DFT results

| Formula | Symmetry | Method | DOS near EF (about ±0.2 eV) [states/eV per atom] |
|---|---|---|---|
| YPd4CuGa2 | P4/mmm | hybrid DFT (HSE06) | 0.403 |